DFT results

crystal & space group & case & method & cutoff frequency for 50% of the phonon heat transport [cm^-1] & cutoff frequency for 90% of the phonon heat transport [cm^-1] \\
\hline
PtZnTeO6 & P-31c & 600 K & DFT-r2SCAN & 72 & 233 \\
Mo3WTe2S6 & P-6m2 & 300 K & r²SCAN+rVV10 & 99 & 149 \\
In2CuAgS4 & I-4 & 300 K & DFT-r2SCAN & 26 & 75 \\
CrGaS3 & C2/c & 300 K & DFT-r2SCAN & 48 & 98 \\
BaAsS3 & P2_1/c & 600 K & r²SCAN+rVV10 & 26 & 60 \\
AlZn2CuS4 & I-42m & 600 K & DFT-r2SCAN & 39 & 70 \\
calcium pyroborate & P2_12_12_1 & 300 K & DFT-r2SCAN & 73 & 179 \\
FeCo2S4 & Fd-3m & 300 K & DFT-r2SCAN & 76 & 195 \\
BaZn(SO4)2 & P-3 & at 300 K & DFT-r2SCAN & 55 & 164 \\
WGd2O6 & P2_12_12_1 & 300 K & DFT-r2SCAN & 42 & 103 \\
YCrO3 & Pnma & at 600 K & r²SCAN+U & 79 & 263 \\
YPSe3S & P-1 & at 300 K & r²SCAN+rVV10 & 31 & 101 \\